DFT results

Task: estimate the rev-vdW-DF2 result for the reaction HCOOH* + F* → HCOO* + HF* on Mo(321) (remark: this method missed its lab check).
Answer: activation barrier from the separately adsorbed reactants 0.74 eV

Task: estimate the r2SCAN+rVV10//rev-vdW-DF2 result for the reaction TaCl2* + H* → TaCl* + HCl* on N-terminated ε-TaN(10-11) (remark: the same calculation in rev-vdW-DF2 missed its lab check; freeing the products takes more than this barrier; probably too high; only an estimate, as no saddle converged; a reactant or product has no intact minimum).
Answer: activation barrier from the separately adsorbed reactants 3.17 eV

Q: What does r2SCAN+rVV10//rev-vdW-DF2 give for the reaction Ru(cymene)(tmm)* + O* → Ru(CH2C(CH)CH2)(cymene)* + OH* on Ru(0001) (cymene: p-cymene, tmm: trimethylenemethane) (remark: the same calculation in rev-vdW-DF2 missed its lab check)?
A: The activation barrier from the separately adsorbed reactants is 1.41 eV.

Q: What does rev-vdW-DF2 give for the reaction Rh(CH2CHCH2)* + O* → Rh* + CH2CHCH2O* on Rh(111) (remark: this method missed its lab check; the saddle is only one stage's, and another may be higher; DFT didn't follow the whole path)?
A: The activation barrier from the separately adsorbed reactants is 1.69 eV.

Q: What does RPBE//rev-vdW-DF2 give for the reaction Ir(EtCp)(chd)* + O* → Ir(cyclo[CH2CHCHCHCHCH])(EtCp)* + OH* on Ir(111) precovered with 7.4 O per nm² (1.61 nm² cell, chd: 1,3-cyclohexadiene) (remark: includes a transfer of charge that depends on the cell, and is probably overstated; an adsorbed state may be short-lived; the barrier may be too high, as the path starts above the reactants' lowest state)?
A: The activation barrier from the separately adsorbed reactants is 0.80 eV.

Q: What does RPBE//rev-vdW-DF2 give for the reaction CoCl2* + SiI3* → CoCl* + SiClI3* on Si-terminated CoSi2(111) (remark: further bonds break past the saddle)?
A: The activation barrier from the separately adsorbed reactants is 1.06 eV.

Task: estimate the r2SCAN+rVV10//rev-vdW-DF2 result for the surface step Al(CH3)3F* + TaF4* → Al(CH3)2F* + Ta(CH3)F4* on the aluminum-terminated (110) face of Al3Ta (remark: the same calculation in rev-vdW-DF2 missed its lab check; the saddle is only one stage's, and another may be higher; DFT didn't follow the whole path).
Answer: activation barrier from the separately adsorbed reactants 0.34 eV

Q: What does r2SCAN+rVV10//rev-vdW-DF2 give for the reaction of adsorbed SiI with adsorbed H to give adsorbed HI and adsorbed Si on the Si-terminated (10-12) surface of TaSi2 (remark: the same calculation in rev-vdW-DF2 missed its lab check; the saddle is mainly another motion than the bond's breaking)?
A: The activation barrier from the separately adsorbed reactants is 2.10 eV.

Task: estimate the optB88-vdW//rev-vdW-DF2 result for the reaction Ni(dmap)2* + H* → Ni(dmap)* + Hdmap* on Al/Ni-terminated NiAl(110) (Hdmap: 1-dimethylamino-2-propanol, dmap: 1-dimethylamino-2-propoxide) (remark: the same calculation in rev-vdW-DF2 missed its lab check; a lower path, on which other bonds change too, may exist; only an estimate, as no saddle converged).
Answer: activation barrier from the separately adsorbed reactants 0.57 eV

Task: estimate the RPBE//rev-vdW-DF2 result for the surface step Al(CH3)2Cl2* + Ti(CH3)Cl2* → Ti(CH3)2Cl2* + Al(CH3)Cl2* on the aluminum-terminated (110) face of Al3Ti (remark: close to its periodic image, so may depend on the cell's size; only an estimate, as no saddle converged).
Answer: activation barrier from the separately adsorbed reactants 1.10 eV

Q: What does rev-vdW-DF2 give for the surface reaction Al(C2H5)3(ads) + CuI(ads) → Al(C2H5)3I(ads) + Cu(ads) on Al-terminated θ-CuAl2(001) (remark: this method missed its lab check; the surface itself rearranges; further bonds break past the saddle)?
A: The activation barrier from the separately adsorbed reactants is 0.51 eV.

Task: estimate the r2SCAN+rVV10//rev-vdW-DF2 result for the surface step NbI5* + Si* ⟶ NbI4* + SiI* on NbSi2(10-12) terminated by Si (remark: the same calculation in rev-vdW-DF2 missed its lab check; only an estimate, as no saddle converged).
Answer: activation barrier from the separately adsorbed reactants 0.66 eV

Q: What does optB88-vdW//rev-vdW-DF2 give for the reaction Ti(N(CH3)2)* + H* → Ti* + HN(CH3)2* on Si/Ti-terminated C54-TiSi2(131) (axes a < b < c) (remark: the same calculation in rev-vdW-DF2 missed its lab check)?
A: The activation barrier from the separately adsorbed reactants is 1.35 eV.

Q: What does optB88-vdW//rev-vdW-DF2 give for the conversion of adsorbed Ti(N(CH3)2)2Cl2 and AlCl3 species into adsorbed Ti(N(CH3)2)2Cl and AlCl4 species on γ-TiAl(110) with Al termination (remark: the same calculation in rev-vdW-DF2 missed its lab check; further bonds break past the saddle)?
A: The activation barrier from the separately adsorbed reactants is 0.98 eV.

Task: estimate the rev-vdW-DF2 result for Al(CH3CH(CH2)CH3)3Cl* + RhCl2* → Al(CH3CH(CH2)CH3)2Cl* + Rh(CH3CH(CH2)CH3)Cl2* on the Al/Rh-terminated RhAl(110) surface (remark: this method missed its lab check; a much lower path may exist; further bonds break past the saddle).
Answer: activation barrier from the separately adsorbed reactants 1.21 eV

Q: What does optB88-vdW//rev-vdW-DF2 give for the CH2CN* + O* → CHCN* + OH* step on the (0001) surface of Co (remark: the same calculation in rev-vdW-DF2 missed its lab check)?
A: The activation barrier from the separately adsorbed reactants is 1.28 eV.

Task: estimate the rev-vdW-DF2 result for the reaction IrH(PF3)4* + H* → Ir(PF3)4* + H2* on Al/Ir-terminated IrAl(110) (remark: this method missed its lab check; only an estimate, as no saddle converged).
Answer: activation barrier from the separately adsorbed reactants 2.16 eV

Task: estimate the optB88-vdW//rev-vdW-DF2 result for the CH3CH* + O* → CH2CH* + OH* step on the (111) surface of Pt (remark: the same calculation in rev-vdW-DF2 missed its lab check).
Answer: activation barrier from the separately adsorbed reactants 1.11 eV

Task: estimate the r2SCAN+rVV10//rev-vdW-DF2 result for the conversion of SiH4* + Cl* to SiH3* + HCl* on the Si-terminated (011) slab of RhSi in the MnP structure (unit cell with b < a < c) (remark: the same calculation in rev-vdW-DF2 missed its lab check).
Answer: activation barrier from the separately adsorbed reactants 1.61 eV

Q: What does optB88-vdW//rev-vdW-DF2 give for the reaction Si3H8* + Br* → SiH3SiH2SiH2* + HBr* on Si-terminated ZrSi2(021) (axes c < a < b) (remark: the same calculation in rev-vdW-DF2 missed its lab check; a pose with a barely broken bond is lower)?
A: The activation barrier from the separately adsorbed reactants is 1.83 eV.

Q: What does r2SCAN+rVV10//rev-vdW-DF2 give for the reaction NH2* + O* → NH* + OH* on Mo/N-terminated β-Mo2N(001) (remark: the same calculation in rev-vdW-DF2 missed its lab check)?
A: The activation barrier from the separately adsorbed reactants is 1.01 eV.

Q: What does rev-vdW-DF2 give for *H2O + *I → *HI + *OH on the mixed Al/Co-terminated CoAl(110) surface (remark: this method missed its lab check)?
A: The activation barrier from the separately adsorbed reactants is 1.38 eV.

Task: estimate the r2SCAN+rVV10//rev-vdW-DF2 result for *ScCl2 + *H → *ScCl + *HCl on the mixed Al/Sc-terminated Al3Sc(111) surface (remark: the same calculation in rev-vdW-DF2 missed its lab check; only an estimate, as no saddle converged).
Answer: activation barrier from the separately adsorbed reactants 3.03 eV

Q: What does rev-vdW-DF2 give for the reaction NH3* + Cl* → NH2* + HCl* on Ni/Si-terminated NiSi(010) (axes b < a < c) (remark: this method missed its lab check; a lower minimum lies just before the saddle)?
A: The activation barrier from the separately adsorbed reactants is 1.38 eV.